Simulation summary

formula	system	functional	remark	ΔE_mix vs. isostructural 2D WMo2S6 and 2D WRe2S6 [meV/atom]
MoReWS6	isolated sheet	r²SCAN	doubtful: it includes the strain energy of another functional's geometry	-1.959